Simulation summary

B on Al's site in α-Al2O3 (R-3c) was studied in DD-RSH-CAM (remark: this charge state isn't settled), where its shortest B–O bond length, q = +4 equals 1.39 Å and its B off-site displacement, q = +4 equals 0.89 Å.

Within DD-RSH-CAM, Ti-site B in tetragonal perovskite BaTiO3 (remark: the perfect host is probably unstable at 0 K; this charge state isn't settled) is found to have a shortest B–O bond length, q = +1 of 1.37 Å and a B off-site displacement, q = +1 of 0.98 Å.